monoclinic Zr₂Pd₂Ga₃ in C2/m, #12
functional: r²SCAN
colour CIELAB (L*): 77
colour CIELAB (a*): 1
colour CIELAB (b*): 5
colour CIELAB (C*): 5

orthorhombic LaMnNi₄ in Cmmm, #65
functional: r²SCAN
mean Bader basin volume (La): 19.8 Å³
mean Bader basin volume (Mn): 13.1 Å³
mean Bader basin volume (Ni): 13.9 Å³